First-principles data

With HSE, we obtain for In2SbAsS6Se2 (space group P1, triclinic) a calculated band-gap energy of 2.82 eV.

With GGA-PBEsol, we obtain for the neutral V_O defect (site 1 of 3) in KH3Cu2P2O8F2 (space group C2/m, monoclinic) (simulation box of 36 atoms) a total spin moment per cell of 2 μB and a max. atomic spin moment ms of 0.657 μB.

With GGA-PBEsol, we obtain for the neutral V_Al defect in Y3NiCu2Al3 (space group P31m, trigonal) (simulation box of 27 atoms) a N(E) within ~0.4 eV of EF of 0.739 states/eV per atom.

With rSCAN, we obtain for the Au_Pt defect in PtCuAl6 (space group Pmmm, orthorhombic) (with 25% gold) (remark: doubtful: the k-mesh, or the interpolation on it, may be too coarse) a N(E) within ~0.4 eV of EF of 0.338 states/eV per atom.

With r²SCAN+rVV10, we obtain for the neutral V_Zn defect (site 8 of 8) in Zn8SSe7 (space group R3m, rhombohedral) (simulation box of 48 atoms) (remark: doubtful: the moment doesn't fit the electron count, so bands are partly filled on this k-mesh) a total spin moment per cell of 0.879 μB and a max. atomic spin moment ms of 0.130 μB.

With BEEF-vdW, we obtain for BaRuZnP (space group P4/nmm, tetragonal) a calculated band-gap energy of 0.00 eV.

With r²SCAN, we obtain for a (100) film of TiIrAu (about 13 Å thick (on the ordered crystal's own axes)) a N(E) within ~0.2 eV of EF of 0.755 states/eV per atom.

Calculations on La2PtPd2 (space group Immm, orthorhombic) with GGA-PBEsol yield an E_f of -0.85 eV atom⁻¹.

With HISS, we obtain for the Sc2ZnAl3(10-10) surface (space group P6_3/mmc, hexagonal) (d_slab = 4.6 Å) a calculated band-gap energy of 0.00 eV.

With MACE-MPA-0 (machine-learned potential), we obtain for Y3Ag8 (space group C2/m, monoclinic) (remark: without LO-TO splitting) a highest optical phonon frequency at Γ of 154 1/cm.

Calculations on Rb4KNaSb2 (space group P-6m2) with HSE yield a calculated largest eigenvalue gap in the neighborhood of the Fermi level of 0.701 eV and a calculated highest occupied to lowest unoccupied eigenvalue gap of 0.701 eV.

Calculations on ZrNiAuAl (space group P-3m1, trigonal) with r²SCAN yield an average volume per atom of 16.5 Å³ per atom.